PET-MAD-S 1.6 (machine-learned potential) run on Al2AuPdCa (#42) finished: incompressibility = 85 GPa
PBEsol run on MgRu2Ge2 (I4/mmm) finished: incompressibility = 140 GPa